Computed values

Compound	Symmetry	Case	Theory	Remark	Result
cubic ZnAuHfMg	F-43m	-	LDA	-	bulk elastic modulus 136 GPa
cubic GaCu4Zr	F-43m	-	WC	-	density of states within about 0.4 eV of the Fermi energy 0.593 states/eV per atom
monoclinic Ti2SnS6	C2/m	-	rVV10	doubtful	hole effective mass (harmonic mean over directions) 0.759 m_0
orthorhombic AuIn4Sb5	Imm2	-	BEEF-vdW	-	density of states within about 0.4 eV of the Fermi energy 0.464 states/eV per atom
orthorhombic Ir4CaSrGe4	Cmmm	(001) plane strained biaxially by +1.5%	r2SCAN	-	atomic volume 18.9 Å^3/atom
Cd2TeSe	P-4m2	-	SCAN	-	electron effective mass 0.08 m_0
monoclinic Pd2ZrCeSb2	C2/m	uniaxially strained by +3% along [11-20]	mBEEF	-	total magnetic moment per atom 0.00 μB/atom
tetragonal Cd5ZnNi4Pd2	I4/mmm	under 3 GPa	PET-OMAD-S (machine-learned potential)	-	atomic volume 14.3 Å^3/atom
hexagonal CuAl	P6/mmm	uniaxially strained by -1.2% along [1-100]	SevenNet-0 (machine-learned potential)	without LO-TO splitting	highest Γ-point phonon frequency 349 1/cm
NiY2GeO6	R-3	-	r2SCAN	-	atomic volume 10.9 Å^3/atom
rhombohedral ZnHg2Mg2S5	R3m	-	HLE17	-	electron effective mass 0.22 m_0
orthorhombic AlPd2Mg2	Immm	-	r2SCAN-L	-	density of states within about 0.2 eV of the Fermi energy 0.381 states/eV per atom
Ti4NiCu	P4/mmm	-	r2SCAN+rVV10	-	formation energy per atom -0.21 eV per atom
monoclinic BiAuSr2O6	C2/m	-	LDA	-	theoretical VBM–CBM gap 1.04 eV
orthorhombic Mn3PtB2	Fmm2	-	r2SCAN	-	atomic volume 10.9 Å^3/atom
rhombohedral PbBrI	R-3m	+2% biaxial strain in (0001), no Poisson relaxation	r2SCAN+D3(BJ)	-	lowest Γ-point phonon frequency excluding acoustic modes (imaginary reported as negative) 13.89 1/cm
SO3	P21/c	+2.25% biaxial strain in the (001) plane, other dimensions held	SevenNet-l3i5+D3(BJ) (machine-learned potential)	-	E_strain 1.770 meV per atom; mean in-plane stress (negative in compression) 0.878 GPa
rhombohedral ScCdS2	R-3m	at the lattice parameters of MgScS2	r2SCAN	-	lowest Γ-point phonon frequency excluding acoustic modes (imaginary reported as negative) 129.5 1/cm
BiSb3STe5	Pm	-	LDA	doubtful: it includes the strain energy of another functional's geometry	formation energy per atom -0.16 eV per atom
TaW2Ti	Pm	-	HSE06	-	density of states within about 0.2 eV of the Fermi energy 0.731 states/eV per atom; Fermi velocity averaged over the Fermi surface 4.877 10⁵ m/s
trigonal Ag5ZrO3	P31m	-	vdW-DF2	-	atomic volume 17.6 Å^3/atom
tetragonal CuAg2PSe4	I-4	-	PET-MAD-S 1.6 (machine-learned potential)	-	bulk elastic modulus 55 GPa
monoclinic BiLuRb2S4	P2/m	under 4 GPa	HSE06	without LO-TO splitting	highest Γ-point phonon frequency 287 1/cm
Sc3Pt2Al	Immm	-3% biaxial strain in the (001) plane, other dimensions held	r2SCAN	-	mean distance to the closest neighbouring atom 2.677 Å; shortest Al nearest-neighbour distance 2.741 Å; distance from aluminum to the furthest atom in its first coordination sphere 3.099 Å